Computed values

| crystal | system | method | remark | result |
|---|---|---|---|---|
| wurtzite GaN with B on 16.7% of the cation sites | (0001) film at -3% biaxial strain, one quasi-random Ga40B8N48 cell, lowest unconstrained path found for polarization reversal in 48 formula units | HSE06 on r²SCAN+rVV10 geometries | - | theoretical band gap Eg (at the transition state) 3.72 eV |
| Y-doped wurtzite Al₀.₇₅Sc₀.₂₅N with Y on 16.7% of cation sites | (0001)-oriented film at 0% biaxial strain, single Al₂₈Sc₁₂Y₈N₄₈ special quasirandom structure, lowest unconstrained polarization-switching path found for 48 formula units | HSE06 on r²SCAN+rVV10 geometries | - | theoretical band gap Eg (at the transition state) 3.79 eV |
| (Sc, Nb) co-doped SrTiO₃ perovskite (1 Sc and 1 Nb on Ti sites per 8 f.u.) | energetically preferred among sampled configurations, mechanically free, P1 structure | HSE06 on r²SCAN+rVV10 geometries | not checked against measurements; functionals give different space groups | theoretical band gap Eg 3.32 eV |
| Dy-doped monoclinic ZrO₂ (P21/c) with Dy on 18.8% of cation sites and charge-compensating vacancies on 4.69% of O sites | no applied stress, one SQS realization with cell contents Zr₂₆Dy₆O₆₁ | r²SCAN+rVV10 | not checked against measurements; 4f levels left out | theoretical band gap Eg (counting any defect levels) 4.05 eV |
| (La, Ta)-codoped t-Hf₀.₅Zr₀.₅O₂ (P42/nmc) with dopants on 6.25% and 6.25% of cation sites, respectively | epitaxially strained to the (001) plane of the polar phase at 0% biaxial strain, in its own lowest-energy orientation, single Hf₁₄Zr₁₄La₂Ta₂O₆₄ SQS | HSE06 on r²SCAN+rVV10 geometries | not checked against measurements; the tetragonal cell is distorted, and is tetragonal only on average | theoretical band gap Eg (counting any defect levels) 5.42 eV |
| rock salt GaN with Y on 16.7% of the cation sites | stress-free, one quasi-random Ga40Y8N48 cell | HSE06 on r²SCAN+rVV10 geometries | this method missed its lab check | theoretical band gap Eg (counting any defect levels) 2.49 eV |
| 1L-NbOBr₂ in the NbOI₂-type phase | biaxial strain of +1%, optimized from a polar starting geometry | PBEsol | not checked against measurements | theoretical band gap Eg 0.84 eV |
| an antiparallel bilayer of CdBr2 on InSe in AbbA CbA stacking | sites lettered from the bottom, anions in capitals, strained to a common lattice | HSE06 on r²SCAN+rVV10 geometries | not checked against measurements | theoretical band gap Eg 2.37 eV |
| antipolar orthorhombic (Pbca) HfO2 with Nd on 6.25% of the cation sites and compensating vacancies on 1.56% of the O sites | stress-free, one quasi-random Hf30Nd2O63 cell | HSE06 on r²SCAN+rVV10 geometries | not checked against measurements; 4f levels left out | theoretical band gap Eg (counting any defect levels) 5.68 eV |
| B-doped wurtzite Al₀.₆₇Sc₀.₃₃N with B on 8.33% of cation sites | no applied stress, one SQS realization with cell contents Al₂₈Sc₁₆B₄N₄₈ | HSE06 | this method missed its lab check | theoretical band gap Eg (counting any defect levels) 3.64 eV |
| rutile TiO2 with 4 interstitial H and 1 Ti vacancy in 16 formula units | lowest arrangement found, stress-free, space group C2/m | HSE06 on r²SCAN+rVV10 geometries | not checked against measurements | theoretical band gap Eg 3.55 eV |
| GeO₂ in its anatase form | space group I41/amd, zero stress | HSE06 on r²SCAN+rVV10 geometries | not checked against measurements | theoretical band gap Eg 4.53 eV |
| monoclinic Hf₀.₅Zr₀.₅O₂, space group P21/c, with Ce substituted on 6.25% of the cation sublattice | epitaxially strained to the (111) plane of the polar phase at +2% biaxial strain, in its own lowest-energy orientation, single Hf₁₅Zr₁₅Ce₂O₆₄ SQS | PBEsol | not checked against measurements | theoretical band gap Eg (counting any defect levels) 2.30 eV |
| 180° ferroelectric domain wall lying in the (213̄0) plane of wurtzite BeO | stepped IDB* (a kink each 2½ cells), propagating through movement of those kinks, under +2% c-plane biaxial strain | HSE06 on r²SCAN+rVV10 geometries | not checked against measurements; small changes of the gap are unreliable | theoretical band gap Eg (of a single domain, on the supercell's k-mesh) 9.21 eV; theoretical band gap Eg (with the walls, on the supercell's k-mesh) 9.12 eV; valence band maximum relative to that of a single domain 0.06 eV; conduction band minimum relative to that of a single domain -0.02 eV |
| sphalerite-structure Al₀.₆₇Sc₀.₃₃N:Ga (50 at.% of cations) | no applied stress, one SQS realization with cell contents Ga₂₄Sc₁₆Al₈N₄₈ | HSE06 on r²SCAN+rVV10 geometries | this method missed its lab check | theoretical band gap Eg (counting any defect levels) 4.07 eV |
| wurtzite MgO with 1 Be for Mg in 16 formula units | stress-free, space group Pm | HSE06 on r²SCAN+rVV10 geometries | not checked against measurements; the wurtzite cell's phonons weren't tested | theoretical band gap Eg 5.01 eV |
| tetragonal (P42/nmc) phase of Hf₀.₅Zr₀.₅O₂ doped with Sb on 6.25% of cation sites, with 1.56% of the O sites vacant for charge compensation | no applied stress, one SQS realization with cell contents Hf₁₅Zr₁₅Sb₂O₆₃ | HSE06 on r²SCAN+rVV10 geometries | not checked against measurements; the tetragonal cell is distorted, and is tetragonal only on average | theoretical band gap Eg (counting any defect levels) 4.09 eV |
| B-doped layered hexagonal Al₀.₆₇Sc₀.₃₃N (8.33% of cation sites, layers held flat) | epitaxially strained to the (0001) plane of the wurtzite phase at -2% biaxial strain, single Al₂₈Sc₁₆B₄N₄₈ SQS | r2SCAN | the same calculation in HSE06 missed its lab check | theoretical band gap Eg (counting any defect levels) 2.35 eV |
| polar orthorhombic (Pca21) Hf0.5Zr0.5O2 with Y on 12.5% of the cation sites and Ta on 12.5% of the cation sites | stress-free, one quasi-random Hf12Zr12Y4Ta4O64 cell, uniform polarization reversal with oxygen crossing the cation planes, through Pbcm | HSE06 on r²SCAN+rVV10 geometries | - | theoretical band gap Eg (at the transition state) 5.07 eV |
| HfO₂, tetragonal, S.G. P42/nmc, 6.25% of cation sites occupied by Sn | no applied stress, one SQS realization with cell contents Hf₃₀Sn₂O₆₄ | HSE06 on r²SCAN+rVV10 geometries | not checked against measurements | theoretical band gap Eg (counting any defect levels) 5.89 eV |
| tetragonal (P42/nmc) phase of Hf₀.₅Zr₀.₅O₂ doped with Sc on 6.25% of cation sites, with 1.56% of the O sites vacant for charge compensation | epitaxially strained to the (111) plane of the polar phase at +1% biaxial strain, in its own lowest-energy orientation, single Hf₁₅Zr₁₅Sc₂O₆₃ SQS | HSE06 on r²SCAN+rVV10 geometries | not checked against measurements | theoretical band gap Eg (counting any defect levels) 5.57 eV |
| perovskite (SrTiO₃)_4 containing 1 substitutional Hf at Ti positions | P1 film, (001) orientation, epitaxially clamped to SrMoO₃ | HSE06 on r²SCAN+rVV10 geometries | not checked against measurements; for one orientation of the dopants | theoretical band gap Eg 3.90 eV |
| Ruddlesden–Popper (RP) compound Sr₂TiO₄ | (001) film at +3% biaxial strain, space group Fmm2 | HSE06 on r²SCAN+rVV10 geometries | not checked against measurements; functionals give different space groups | theoretical band gap Eg 3.59 eV |
| the 180° domain wall on (21-30) in wurtzite CdSe | an IDB* with a kink every 2½ cells, whose step moves those kinks | r²SCAN+rVV10 | not checked against measurements; small changes of the gap are unreliable | theoretical band gap Eg (of a single domain, on the supercell's k-mesh) 1.09 eV; theoretical band gap Eg (with the walls, on the supercell's k-mesh) 1.12 eV; valence band maximum relative to that of a single domain 0.00 eV; conduction band minimum relative to that of a single domain 0.03 eV |